First-principles data

formula & space group & system & functional & remark & result \\
\hline
CaAsN & #11 & neutral arsenic monovacancy (V_As), periodic cell with 48 atoms & PBEsol+D3(BJ) & doubtful: the moment doesn't fit the electron count, so bands are partly filled on this k-mesh & net spin moment of the cell 0.665 μB; largest spin moment on one atom 0.156 μB \\
zircon-type LuVO4 & - & phosphorus-for-oxygen substitution (P_O), x_P = 4.17% & vdW-DF-cx & - & net spin moment of the cell 1 μB; largest spin moment on one atom 0.656 μB \\
BaUSi2O8 & #63 & neutral oxygen interstitial (O_i), periodic cell with 24 atoms & PBEsol & doubtful & net spin moment of the cell 2 μB \\
BiGaO3 & #14 & magnesium-for-gallium substitution (Mg_Ga), site fraction 1/8 & SOGGA & - & net spin moment of the cell 1 μB; largest spin moment on one atom 0.159 μB \\